{"formula": "Ag1 Ga1 Te2", "sg": "I4̄2d", "xc": "r²SCAN", "density [g/cm³]": 5.85, "energy above competing phases [meV/atom]": -42, "cohesive energy [eV/atom]": 2.90, "measured": "density 6.05 g/cm³ (chalcopyrite, X-ray), cohesive energy 2.81 eV per atom (mass spectrometry)"}
{"formula": "Ir1 La4 O7", "sg": "C2/m", "xc": "r²SCAN", "density [g/cm³]": 7.67, "energy above competing phases [meV/atom]": 60, "cohesive energy [eV/atom]": 6.70, "states at Fermi level [per eV per atom]": 0.16}
{"formula": "Bi2MgSnO6", "sg": "R3", "xc": "r²SCAN", "density [g/cm³]": 8.17, "energy above competing phases [meV/atom]": 31, "cohesive energy [eV/atom]": 4.44}
{"formula": "Co1 Dy2 Ga6", "sg": "Fm3̄m", "xc": "r²SCAN", "density [g/cm³]": 8.45, "energy above competing phases [meV/atom]": 25, "states at Fermi level [per eV per atom]": 0.25}